Calculated properties

crystal  case  theory  result
gaseous Ru(acac)2(CO)2⁻  doublet, anion of: bis(acetylacetonato)dicarbonylruthenium  ωB97X-D3(BJ)  minimum Ru–O distance between central atom and ligand 2.143 angstrom; longest center-to-ligand Ru–O distance 2.435 angstrom; centre-to-ligand Ru–C distance 1.835 angstrom; C–Ru–C interatomic angle 89 °; minimum C-Ru-O angle 92 °; maximum bond angle θ(C-Ru-O) 177 °
gaseous Ru(acac)2(CO)2⁺  doublet, cation of: bis(acetylacetonato)dicarbonylruthenium  ωB97X-D3(BJ)  minimum Ru–O distance between central atom and ligand 1.978 angstrom; longest center-to-ligand Ru–O distance 2.002 angstrom; centre-to-ligand Ru–C distance 1.975 angstrom; C–Ru–C interatomic angle 89 °; minimum C-Ru-O angle 89 °; maximum bond angle θ(C-Ru-O) 179 °
gaseous Ru(O2CH)3⁺  triplet, cation of: tris(formato)ruthenium  ωB97X-D3(BJ)  minimum Ru–O distance between central atom and ligand 1.966 angstrom; longest center-to-ligand Ru–O distance 2.056 angstrom; smallest oxygen–ruthenium–oxygen angle 64 °; largest angle subtended at Ru by two O atoms 167 °
gaseous Ru(thd)3  thd: 2,2,6,6-tetramethyl-3,5-heptanedionato  PBE0-D3(BJ)  d_min(Ru-O), central atom to ligand 1.986 angstrom; longest Ru–O distance from central atom to ligand 2.009 angstrom; intrinsic atomic orbital charge on the central Ru 1.27 e; q_Bader(Ru), central atom 1.72 e
gaseous Ru(hfac)2(CO)2  hfac: hexafluoroacetylacetonato  PBE0-D3(BJ)  d_min(Ru-O), central atom to ligand 2.042 angstrom; longest Ru–O distance from central atom to ligand 2.065 angstrom; coordination bond length Ru-C, central atom to ligand 1.873 angstrom; intrinsic atomic orbital charge on the central Ru 0.91 e; q_Bader(Ru), central atom 1.38 e